Computed values

[r2SCAN+rVV10] Mn2SnSe4 [Pnma]: unsigned on-site spin magnetic moment (Mn, w/ SOC) = 4.36 Bohr magnetons
[r2SCAN meta-GGA] orthorhombic Ti₄Pd₃Pt [Pmmm, no. 47]: unsigned on-site spin magnetic moment (Ti, w/ SOC) = 0.59 Bohr magnetons, spin contribution to the total magnetic moment with SOC = 3.11 μB per formula unit
[r2SCAN+rVV10] RbPuSiS4 [P-1]: unsigned on-site spin magnetic moment (Pu, w/ SOC) = 4.59 Bohr magnetons, spin contribution to the total magnetic moment with SOC = 4.85 μB per formula unit
[r2SCAN+rVV10] monoclinic Tl₂BaPuBr₈ [P2/m, no. 10]: unsigned on-site spin magnetic moment (Pu, w/ SOC) = 3.93 Bohr magnetons
[r2SCAN meta-GGA] K2Cd2IrO6 [C2/m]: unsigned on-site spin magnetic moment (Ir, w/ SOC) = 1.03 Bohr magnetons
[r2SCAN meta-GGA] tetragonal Ni₂RhPt₉ [P4/mmm, no. 123]: unsigned on-site spin magnetic moment (Ni, w/ SOC) = 1.03 Bohr magnetons, unsigned on-site spin magnetic moment (Rh, w/ SOC) = 0.85 Bohr magnetons, unsigned on-site spin magnetic moment (Pt, w/ SOC) = 0.27 Bohr magnetons, spin contribution to the total magnetic moment with SOC = 5.12 μB per formula unit
[r2SCAN+U] monoclinic Rb₅PuO₆ [C2/m, no. 12]: unsigned on-site spin magnetic moment (Pu, w/ SOC) = 1.19 Bohr magnetons, spin contribution to the total magnetic moment with SOC = 0.97 μB per formula unit
[r2SCAN+rVV10] orthorhombic IrVTe₄ [Pmn2₁, no. 31]: unsigned on-site spin magnetic moment (V, w/ SOC) = 1.43 Bohr magnetons
[r2SCAN meta-GGA] cubic Ta₃FeAl₂C [Fd3̄m, no. 227]: unsigned on-site spin magnetic moment (Fe, w/ SOC) = 1.84 Bohr magnetons
[r2SCAN+rVV10] trigonal FeThBr [P3̄m1, no. 164]: unsigned on-site spin magnetic moment (Fe, w/ SOC) = 2.21 Bohr magnetons, unsigned on-site spin magnetic moment (Th, w/ SOC) = 0.33 Bohr magnetons, spin contribution to the total magnetic moment with SOC = 1.09 μB per formula unit
[r2SCAN+U] YbPuSi2O7 [C2]: unsigned on-site spin magnetic moment (Yb, w/ SOC) = 0.60 Bohr magnetons, unsigned on-site spin magnetic moment (Pu, w/ SOC) = 4.01 Bohr magnetons
[r2SCAN meta-GGA] orthorhombic Mn₃NiPt₄ [Cmmm, no. 65]: unsigned on-site spin magnetic moment (Mn, w/ SOC) = 3.96 Bohr magnetons, unsigned on-site spin magnetic moment (Ni, w/ SOC) = 0.85 Bohr magnetons, spin contribution to the total magnetic moment with SOC = 5.17 μB per formula unit
[r2SCAN meta-GGA] CoIr8 [I4/mmm]: unsigned on-site spin magnetic moment (Co, w/ SOC) = 1.88 Bohr magnetons
[r2SCAN meta-GGA] Zr5TaZn4 [P4/mmm]: unsigned on-site spin magnetic moment (Ta, w/ SOC) = 0.34 Bohr magnetons
[r2SCAN+rVV10] GdICl2 [C2/m]: unsigned on-site spin magnetic moment (Gd, w/ SOC) = 6.92 Bohr magnetons
[r2SCAN meta-GGA] tetragonal Cu₂FeSnS₄ [I4̄2m, no. 121]: unsigned on-site spin magnetic moment (Fe, w/ SOC) = 3.22 Bohr magnetons